Task: estimate the r2SCAN+rVV10 result for the (10-1) surface of SrPdPtAs2 (P21/c).
Answer: work function 4.15 eV

Q: What does r2SCAN+rVV10, without spin-orbit coupling, over all directions give for Bi2Sn2Te5 (P-3m1)?
A: The electron effective mass m* is 0.22 m_0.

Task: estimate the r²SCAN result for Ag<sub>5</sub>Cl<sub>12</sub>In<sub>2</sub> (C2/m).
Answer: calculated band-gap energy 0.00 eV

Q: What does GGA-PBEsol give for In<sub>4</sub>Se<sub>3</sub> (Pnnm)?
A: The density ρ is 6.11 g/cm^3, the formation energy ΔE<sub>cp</sub> relative to the most competing phases is 9 meV/atom and the DOS at the Fermi level is 0.00 per eV per atom.

Q: What does r²SCAN give for SSi (Pnma)?
A: The mean atomic volume is 20.0 Å³ per atom.

Task: estimate the r2SCAN+rVV10 result for SSeZn<sub>2</sub> (P3m1).
Answer: r2SCAN-BTE κ<sub>l</sub> ∥ a at 300 K 18.40 W/(m K), lattice contribution to the thermal conductivity along b at 300 K (Boltzmann transport, r2SCAN meta-GGA) 18.40 W/(m K), κ<sub>L</sub>,c(300 K) from DFT (r2SCAN) + phonon BTE 18.64 W/(m K), phonon MFP at 50% of cumulative κ<sub>L</sub> at 300 K from the Boltzmann transport equation with r2SCAN 298.9 nm, average lattice thermal conductivity κ<sub>L</sub> at 300 K without isotope scattering (Boltzmann transport equation, r2SCAN) 19.42 W/(m K) and r2SCAN BTE 4ph share of heat-carrying phonon scattering at T = 300 K 15.5 %

Task: estimate the r²SCAN result for a CuRh<sub>2</sub>(10-10) slab (P-3m1).
Answer: surface formation energy 2.34 J m-2

Q: What does r²SCAN give for a B<sub>2</sub>OsTb(101) slab (Pnma)?
A: The work function is 2.44 eV.